SSeSnZn in P6$_{3}$mc, #186 by r2SCAN -> electron effective mass 0.86 electron masses
Li3NbO4 in I-42m by HSE06 -> electron effective mass 2.23 electron masses
SiH$_{3}$F (silyl fluoride) in P2$_{1}$/c, #14 by HSE06+D3 -> electron effective mass 1.23 electron masses
SbF$_{3}$ (antimony(III) fluoride) in P6$_{3}$/mmc, #194 by AM05 -> electron effective mass 4.09 electron masses